{"compound": "Al2Sn(BO3)2F2", "space_group": "I41/amd, no. 141", "method": "r²SCAN shifted to the HSE06 gap", "onset of direct absorption at 1 per μm [eV]": 5.57, "calculated onset above band gap [eV]": 0.24, "onset of direct absorption at 10 per μm [eV]": 6.00, "direct absorption at 589 nm [per μm]": 0.00, "efficiency of an ideal solar cell 0.5 μm thick by direct absorption [%]": 0.0}
{"compound": "Tl2PbPaCl8", "space_group": "Pmmm, no. 47", "method": "r²SCAN+rVV10 shifted to the HSE06 gap", "onset of direct absorption at 1 per μm [eV]": 4.23, "calculated onset above band gap [eV]": 1.15, "onset of direct absorption at 10 per μm [eV]": 5.32, "direct absorption at 589 nm [per μm]": 0.00, "efficiency of an ideal solar cell 0.5 μm thick by direct absorption [%]": 0.4}
{"compound": "C13H14BrN3O2", "space_group": "P-1, no. 2", "method": "r²SCAN+rVV10 shifted to the HSE06 gap", "onset of direct absorption at 1 per μm [eV]": 4.39, "calculated onset above band gap [eV]": 0.09, "onset of direct absorption at 10 per μm [eV]": 4.47, "direct absorption at 589 nm [per μm]": 0.00, "efficiency of an ideal solar cell 0.5 μm thick by direct absorption [%]": 0.0}
{"compound": "ordered LiI0.75Br0.25", "space_group": "Pmn21, no. 31", "method": "r²SCAN shifted to the HSE06 gap with spin–orbit coupling", "onset of direct absorption at 1 per μm [eV]": 5.24, "calculated onset above band gap [eV]": 0.03, "onset of direct absorption at 10 per μm [eV]": 6.15, "direct absorption at 589 nm [per μm]": 0.00, "efficiency of an ideal solar cell 0.5 μm thick by direct absorption [%]": 0.0}
{"compound": "KSmF4", "space_group": "Pnma", "method": "r²SCAN shifted to the HSE06 gap", "remark": "4f levels left out", "onset of direct absorption at 1 per μm [eV]": 9.64, "calculated onset above band gap [eV]": 0.10, "onset of direct absorption at 10 per μm [eV]": 10.22, "direct absorption at 589 nm [per μm]": 0.00, "efficiency of an ideal solar cell 0.5 μm thick by direct absorption [%]": 0.0}
{"compound": "KAlO2", "space_group": "Pbca", "method": "r²SCAN shifted to the HSE06 gap", "onset of direct absorption at 1 per μm [eV]": 6.77, "calculated onset above band gap [eV]": 0.90, "onset of direct absorption at 10 per μm [eV]": 7.33, "direct absorption at 589 nm [per μm]": 0.00, "efficiency of an ideal solar cell 0.5 μm thick by direct absorption [%]": 0.0}
{"compound": "CaGeBr4", "space_group": "C2/m, no. 12", "method": "r²SCAN+rVV10 shifted to the HSE06 gap", "onset of direct absorption at 1 per μm [eV]": 3.63, "calculated onset above band gap [eV]": 0.25, "onset of direct absorption at 10 per μm [eV]": 4.24, "direct absorption at 589 nm [per μm]": 0.00, "efficiency of an ideal solar cell 0.5 μm thick by direct absorption [%]": 0.7}
{"compound": "Ga2SnBr6", "space_group": "R3, no. 146", "method": "r²SCAN+rVV10 shifted to the HSE06 gap", "onset of direct absorption at 1 per μm [eV]": 3.24, "calculated onset above band gap [eV]": 0.07, "onset of direct absorption at 10 per μm [eV]": 3.67, "direct absorption at 589 nm [per μm]": 0.00, "efficiency of an ideal solar cell 0.5 μm thick by direct absorption [%]": 2.4}
{"compound": "Cs3LaSb2O6", "space_group": "P-3m1, no. 164", "method": "r²SCAN shifted to the HSE06 gap", "onset of direct absorption at 1 per μm [eV]": 4.07, "calculated onset above band gap [eV]": 0.02, "onset of direct absorption at 10 per μm [eV]": 4.24, "direct absorption at 589 nm [per μm]": 0.00, "efficiency of an ideal solar cell 0.5 μm thick by direct absorption [%]": 0.0}
{"compound": "K3PrDy2O6", "space_group": "C2/m, no. 12", "method": "r²SCAN shifted to the HSE06 gap", "remark": "4f levels left out", "onset of direct absorption at 1 per μm [eV]": 5.43, "calculated onset above band gap [eV]": 0.12, "onset of direct absorption at 10 per μm [eV]": 5.62, "direct absorption at 589 nm [per μm]": 0.00, "efficiency of an ideal solar cell 0.5 μm thick by direct absorption [%]": 0.0}
{"compound": "VAsO2Br", "space_group": "P21/m, no. 11", "method": "r²SCAN+U shifted to the HSE06 gap", "onset of direct absorption at 1 per μm [eV]": 3.92, "calculated onset above band gap [eV]": 0.28, "onset of direct absorption at 10 per μm [eV]": 5.25, "direct absorption at 589 nm [per μm]": 0.00, "efficiency of an ideal solar cell 0.5 μm thick by direct absorption [%]": 0.2}
{"compound": "hexagonal YGaO3", "space_group": "P63cm, no. 185", "method": "r²SCAN shifted to the HSE06 gap", "onset of direct absorption at 1 per μm [eV]": 4.98, "calculated onset above band gap [eV]": 0.24, "onset of direct absorption at 10 per μm [eV]": 5.60, "direct absorption at 589 nm [per μm]": 0.00, "efficiency of an ideal solar cell 0.5 μm thick by direct absorption [%]": 0.0}
{"compound": "CoC2O4·4H2O", "space_group": "P-1, no. 2", "method": "r²SCAN+U+rVV10 shifted to the HSE06 gap", "onset of direct absorption at 1 per μm [eV]": 4.33, "calculated onset above band gap [eV]": 0.01, "onset of direct absorption at 10 per μm [eV]": 4.41, "direct absorption at 589 nm [per μm]": 0.00, "efficiency of an ideal solar cell 0.5 μm thick by direct absorption [%]": 0.0}
{"compound": "C18H16BNO4", "space_group": "Cc, no. 9", "method": "r²SCAN+rVV10 shifted to the HSE06 gap", "onset of direct absorption at 1 per μm [eV]": 3.16, "calculated onset above band gap [eV]": 0.01, "onset of direct absorption at 10 per μm [eV]": 4.14, "direct absorption at 589 nm [per μm]": 0.00, "efficiency of an ideal solar cell 0.5 μm thick by direct absorption [%]": 1.1}
{"compound": "RbFeCr2O8", "space_group": "Pnma, no. 62", "method": "r²SCAN+U shifted to the HSE06 gap", "onset of direct absorption at 1 per μm [eV]": 3.39, "calculated onset above band gap [eV]": 0.07, "onset of direct absorption at 10 per μm [eV]": 3.52, "direct absorption at 589 nm [per μm]": 0.00, "efficiency of an ideal solar cell 0.5 μm thick by direct absorption [%]": 1.7}
{"compound": "C4H3N3O4Zn", "space_group": "Pca21, no. 29", "method": "r²SCAN+rVV10 shifted to the HSE06 gap", "onset of direct absorption at 1 per μm [eV]": 3.35, "calculated onset above band gap [eV]": 0.00, "onset of direct absorption at 10 per μm [eV]": 3.39, "direct absorption at 589 nm [per μm]": 0.00, "efficiency of an ideal solar cell 0.5 μm thick by direct absorption [%]": 2.0}
{"compound": "Ca3Ga2N4", "space_group": "C2/c, no. 15", "method": "r²SCAN shifted to the HSE06 gap", "onset of direct absorption at 1 per μm [eV]": 3.26, "calculated onset above band gap [eV]": 0.08, "onset of direct absorption at 10 per μm [eV]": 4.25, "direct absorption at 589 nm [per μm]": 0.00, "efficiency of an ideal solar cell 0.5 μm thick by direct absorption [%]": 2.4}
{"compound": "Cs2AgPmI6", "space_group": "P-3m1", "method": "r²SCAN+rVV10 shifted to the HSE06 gap", "remark": "4f levels left out", "onset of direct absorption at 1 per μm [eV]": 3.35, "calculated onset above band gap [eV]": 0.06, "onset of direct absorption at 10 per μm [eV]": 3.60, "direct absorption at 589 nm [per μm]": 0.00, "efficiency of an ideal solar cell 0.5 μm thick by direct absorption [%]": 1.9}
{"compound": "C4H5N2O3P", "space_group": "P21/c, no. 14", "method": "r²SCAN+rVV10 shifted to the HSE06 gap", "onset of direct absorption at 1 per μm [eV]": 4.40, "calculated onset above band gap [eV]": 0.20, "onset of direct absorption at 10 per μm [eV]": 5.25, "direct absorption at 589 nm [per μm]": 0.00, "efficiency of an ideal solar cell 0.5 μm thick by direct absorption [%]": 0.0}
{"compound": "Cs4La3BiS8", "space_group": "R-3m, no. 166", "method": "r²SCAN shifted to the HSE06 gap with spin–orbit coupling", "onset of direct absorption at 1 per μm [eV]": 3.05, "calculated onset above band gap [eV]": 0.23, "onset of direct absorption at 10 per μm [eV]": 3.15, "direct absorption at 589 nm [per μm]": 0.00, "efficiency of an ideal solar cell 0.5 μm thick by direct absorption [%]": 3.6}
{"compound": "Mg2GaVN4", "space_group": "Pmn21, no. 31", "method": "r²SCAN shifted to the HSE06 gap", "onset of direct absorption at 1 per μm [eV]": 3.82, "calculated onset above band gap [eV]": 0.19, "onset of direct absorption at 10 per μm [eV]": 4.11, "direct absorption at 589 nm [per μm]": 0.00, "efficiency of an ideal solar cell 0.5 μm thick by direct absorption [%]": 0.3}
{"compound": "C26H36B10O8", "space_group": "P-1, no. 2", "method": "r²SCAN+rVV10 shifted to the HSE06 gap", "onset of direct absorption at 1 per μm [eV]": 4.54, "calculated onset above band gap [eV]": 0.10, "onset of direct absorption at 10 per μm [eV]": 4.58, "direct absorption at 589 nm [per μm]": 0.00, "efficiency of an ideal solar cell 0.5 μm thick by direct absorption [%]": 0.0}
{"compound": "monoclinic sodium hexafluorovanadate(III)", "method": "r²SCAN+U shifted to the HSE06 gap", "onset of direct absorption at 1 per μm [eV]": 7.34, "calculated onset above band gap [eV]": 3.62, "onset of direct absorption at 10 per μm [eV]": 7.60, "direct absorption at 589 nm [per μm]": 0.00, "efficiency of an ideal solar cell 0.5 μm thick by direct absorption [%]": 0.1}
{"compound": "C25H31O2Rh", "space_group": "P1, no. 1", "method": "r²SCAN+rVV10 shifted to the HSE06 gap", "onset of direct absorption at 1 per μm [eV]": 4.02, "calculated onset above band gap [eV]": 0.53, "onset of direct absorption at 10 per μm [eV]": 4.05, "direct absorption at 589 nm [per μm]": 0.00, "efficiency of an ideal solar cell 0.5 μm thick by direct absorption [%]": 0.2}
{"compound": "ZnSiF6·6H2O", "space_group": "R-3", "method": "r²SCAN+rVV10 shifted to the HSE06 gap", "onset of direct absorption at 1 per μm [eV]": 8.19, "calculated onset above band gap [eV]": 0.79, "onset of direct absorption at 10 per μm [eV]": 9.97, "direct absorption at 589 nm [per μm]": 0.00, "efficiency of an ideal solar cell 0.5 μm thick by direct absorption [%]": 0.0}
{"compound": "C25H32N2O7", "space_group": "P1, no. 1", "method": "r²SCAN+rVV10 shifted to the HSE06 gap", "onset of direct absorption at 1 per μm [eV]": 5.14, "calculated onset above band gap [eV]": 0.00, "onset of direct absorption at 10 per μm [eV]": 5.31, "direct absorption at 589 nm [per μm]": 0.00, "efficiency of an ideal solar cell 0.5 μm thick by direct absorption [%]": 0.0}
{"compound": "CaVAs2O7", "space_group": "P21/c, no. 14", "method": "r²SCAN+U shifted to the HSE06 gap", "onset of direct absorption at 1 per μm [eV]": 3.79, "calculated onset above band gap [eV]": 0.05, "onset of direct absorption at 10 per μm [eV]": 4.90, "direct absorption at 589 nm [per μm]": 0.00, "efficiency of an ideal solar cell 0.5 μm thick by direct absorption [%]": 0.2}
{"compound": "NaSrAuSe2", "space_group": "P2/c", "method": "r²SCAN+rVV10 shifted to the HSE06 gap", "onset of direct absorption at 1 per μm [eV]": 3.39, "calculated onset above band gap [eV]": 0.42, "onset of direct absorption at 10 per μm [eV]": 3.61, "direct absorption at 589 nm [per μm]": 0.00, "efficiency of an ideal solar cell 0.5 μm thick by direct absorption [%]": 1.6}
{"compound": "RaSr3Mn4O12", "space_group": "P-6m2, no. 187", "method": "r²SCAN+U shifted to the HSE06 gap", "onset of direct absorption at 1 per μm [eV]": 3.57, "calculated onset above band gap [eV]": 0.11, "onset of direct absorption at 10 per μm [eV]": 3.78, "direct absorption at 589 nm [per μm]": 0.00, "efficiency of an ideal solar cell 0.5 μm thick by direct absorption [%]": 1.0}
{"compound": "LaBiO2Br2", "space_group": "P4mm, no. 99", "method": "r²SCAN shifted to the HSE06 gap with spin–orbit coupling", "onset of direct absorption at 1 per μm [eV]": 2.99, "calculated onset above band gap [eV]": 0.38, "onset of direct absorption at 10 per μm [eV]": 3.50, "direct absorption at 589 nm [per μm]": 0.00, "efficiency of an ideal solar cell 0.5 μm thick by direct absorption [%]": 4.0}
{"compound": "CuMg2Nb2O8", "space_group": "C2/c, no. 15", "method": "r²SCAN shifted to the HSE06 gap", "onset of direct absorption at 1 per μm [eV]": 3.38, "calculated onset above band gap [eV]": 0.04, "onset of direct absorption at 10 per μm [eV]": 5.19, "direct absorption at 589 nm [per μm]": 0.00, "efficiency of an ideal solar cell 0.5 μm thick by direct absorption [%]": 1.5}
{"compound": "CsPbScF6", "space_group": "P312, no. 149", "method": "r²SCAN shifted to the HSE06 gap", "onset of direct absorption at 1 per μm [eV]": 6.43, "calculated onset above band gap [eV]": 0.28, "onset of direct absorption at 10 per μm [eV]": 6.43, "direct absorption at 589 nm [per μm]": 0.00, "efficiency of an ideal solar cell 0.5 μm thick by direct absorption [%]": 0.0}